Calculated properties

compound, space group, functional, ε′(633 nm), absorptive part ε2 of the complex permittivity for 633 nm light
CuPt8Ca3, R3m, DFT (r2SCAN), -7.1, 17
ordered W0.5Mo0.5B, Amm2, DFT (r2SCAN), -11, 22